| Compound | Symmetry | System | Functional | Result |
|---|---|---|---|---|
| monoclinic LaNbSn2 | #12 | - | r2SCAN meta-GGA | volume per atom 26.5 Å3/atom |
| Mg5CBi2 | Pnma | - | r2SCAN+rVV10 | theoretical density 5.21 g/cm³; formation energy ΔE_cp relative to the most competing phases 78 meV/atom; E_coh per atom 2.85 eV atom⁻¹; electronic DOS g(E_F) 0.09 per eV per atom |
| NaZnBi | P4/nmm | - | r2SCAN meta-GGA | E_form -0.28 eV atom⁻¹ |
| NiPd2O5 | P21/c | - | r2SCAN+U | largest site-resolved magnetic moment 1.62 μB; spontaneous magnetization 0.00 T; E(lowest non-FM order) − E(FM) -13 meV per magnetic atom |
| hexagonal ZrTiWMn3 | #186 | - | r2SCAN meta-GGA | shear modulus of elasticity 75 GPa; Young's modulus E 187 GPa |
| LiCa2Mn2P3 | P63/mmc | - | r2SCAN meta-GGA | E(lowest collinear) − E(spin spiral) 9.8 meV per magnetic atom; real-space periodicity of the spiral magnetic order 14 Å; spin-spiral turn angle between the closest neighbors that turn, measured from collinear alignment 52 °; spin rotation per unit length along the spiral propagation direction 251 ° per nm |
| rhombohedral Ba4Mo2TcO12 | #166 | - | r2SCAN+U | E_form -2.62 eV atom⁻¹ |
| Ca2Cu2Te3 | R-3m | - | HSE06 hybrid DFT | calculated minimum direct band gap 2.30 eV; theoretical density 5.27 g/cm³ |
| tetragonal CoPd5Te | #123 | double counting: fixed, bands: r2scan, kelvin: 600 | r2SCAN+DMFT at 600 K with a fixed double counting | spectral weight on magnetic ions normalised to the total at the poorer edge of the DMFT energy gap, assigned 0 if there is no gap or a broad band sets it 0.00 % |
| TaMn2GeC2 | P63/mmc | double counting: fixed, bands: r2scan, kelvin: 600 | r2SCAN+DMFT at 600 K with a fixed double counting | spectral weight on magnetic ions normalised to the total at the poorer edge of the DMFT energy gap, assigned 0 if there is no gap or a broad band sets it 0.00 % |
| cubic TiMoMn2 | #225 | double counting: fixed, bands: r2scan, kelvin: 600 | r2SCAN+DMFT at 600 K with a fixed double counting | spectral weight on magnetic ions normalised to the total at the poorer edge of the DMFT energy gap, assigned 0 if there is no gap or a broad band sets it 0.00 % |
| NbWS5 | Pm | - | r2SCAN+rVV10 | theoretical density 5.40 g/cm³; formation energy ΔE_cp relative to the most competing phases 36 meV/atom; E_coh per atom 5.28 eV atom⁻¹; electronic DOS g(E_F) 0.09 per eV per atom |